First-principles data

According to PBE+D3(BJ), Ga3P3H2 (space group R3m) has a theoretical max. energy gap near E_F of 1.429 eV and a theoretical gap between the highest occupied and lowest unoccupied levels of 1.429 eV.
At the PBEsol+D3(BJ) level, GaInSeTe (space group R3m) (biaxially strained by -1.5% in the ordered crystal's own (0001) plane) shows a theoretical max. energy gap near E_F of 0.441 eV and a theoretical gap between the highest occupied and lowest unoccupied levels of 0.441 eV.
At the hybrid DFT (HSE06) level, NbTaO5 (space group P2/m) shows a theoretical max. energy gap near E_F of 4.249 eV and a theoretical gap between the highest occupied and lowest unoccupied levels of 4.249 eV.
According to HSE06@PBE, NaH2AlCO5 (space group Imma) has a theoretical max. energy gap near E_F of 7.411 eV and a theoretical gap between the highest occupied and lowest unoccupied levels of 7.411 eV.
According to DFT (r2SCAN), an Ag_Sn center (site 2 of 2) in Sn3Cd3Cu2O8 (space group C2) (sublattice concentration 1/6) has a theoretical max. energy gap near E_F of 0.436 eV and a theoretical gap between the highest occupied and lowest unoccupied levels of 0.000 eV.
At the LAK level, a neutral S_i center in Sn3TiS7Se (space group Cm) (24-site supercell) shows a theoretical max. energy gap near E_F of 0.794 eV and a theoretical gap between the highest occupied and lowest unoccupied levels of 0.794 eV.
At the DFT-PBEsol level, a neutral H interstitial in SnGeO4 (space group P-421m) (24-atom cell) shows a theoretical max. energy gap near E_F of 1.132 eV and a theoretical gap between the highest occupied and lowest unoccupied levels of 0.000 eV.
At the vdW-DF2 level, a neutral V_S center (next to 3 Mg and 1 Zn) in ZnCdMg2S4 (space group R3m) (32-site supercell) shows a theoretical max. energy gap near E_F of 1.688 eV and a theoretical gap between the highest occupied and lowest unoccupied levels of 1.688 eV.